DFT results

Cd4SSe2Te (P4/mmm) / r²SCAN / density of states within about 0.2 eV of the Fermi level: 0.095 states/eV per atom
Zr4AsSe5 (C2/m), +2.4% biaxial strain in the (001) plane / r2SCAN+SOC / density of states within about 0.2 eV of the Fermi level: 0.414 states/eV per atom
Nb5CN4 (R-3m) / GGA-PBEsol / density of states within about 0.2 eV of the Fermi level: 0.430 states/eV per atom
Zr7AlN2 (Fm-3m) / BEEF-vdW / density of states within about 0.2 eV of the Fermi level: 0.893 states/eV per atom / shear modulus (Hill average): 59.50 GPa / Young's modulus (Hill average): 156.1 GPa / elastic constant C11: 216.4 GPa / elastic constant C12: 99.05 GPa / elastic constant C44: 60.05 GPa
InTa3Bi5 (P6/mmm), -3% biaxial strain in the (10-10) plane / r²SCAN / density of states within about 0.2 eV of the Fermi level: 0.487 states/eV per atom / energy relative to the unstrained cell: 15.34 meV/atom / mean in-plane stress, positive in tension: -3.046 GPa
Ni2PtCu4Al3 (P3m1) / GGA-PBEsol / density of states within about 0.2 eV of the Fermi level: 0.407 states/eV per atom
CuZnAlO3 (P3m1) / rev-vdW-DF2 / density of states within about 0.2 eV of the Fermi level: 0.527 states/eV per atom
Ti3HfCN3 (P4/mmm) / GGA-PBEsol / density of states within about 0.2 eV of the Fermi level: 0.372 states/eV per atom / shear modulus (Hill average): 195.8 GPa / Young's modulus (Hill average): 476.9 GPa / elastic constant C11: 617.5 GPa / elastic constant C12: 123.1 GPa / elastic constant C13: 127.0 GPa
Ag8Ni (I4/mmm), -1.5% biaxial strain in the (001) plane / LDA / density of states within about 0.2 eV of the Fermi level: 0.337 states/eV per atom
famatinite-type Cu3AsSe4, +1.5% biaxial strain in the (110) plane, other dimensions held / r²SCAN / density of states within about 0.2 eV of the Fermi level: 0.299 states/eV per atom / energy relative to the unstrained cell: 4.286 meV/atom / mean in-plane stress, positive in tension: 2.198 GPa
V3In (Cmcm) / optB88-vdW / density of states within about 0.2 eV of the Fermi level: 0.846 states/eV per atom
Mn3Pt2Fe3 (R-3m), at 3 GPa / GGA-PBEsol (remark: not the ground state) / density of states within about 0.2 eV of the Fermi level: 1.077 states/eV per atom / spin polarisation near the Fermi level: 7.39 % / largest spin moment on one atom: 3.035 μB
MgCa (Pm-3m) / MS-B86bl / density of states within about 0.2 eV of the Fermi level: 0.863 states/eV per atom
SrLaAu4Sn4 (P4mm) / LDA+U+SOC (remark: doubtful: the k-mesh, or the interpolation on it, may be too coarse) / density of states within about 0.2 eV of the Fermi level: 0.391 states/eV per atom
TiCrP (P-62m) / HSE / density of states within about 0.2 eV of the Fermi level: 0.325 states/eV per atom
IrPtNi2Al4 (I4mm) / r2SCAN-L / density of states within about 0.2 eV of the Fermi level: 0.455 states/eV per atom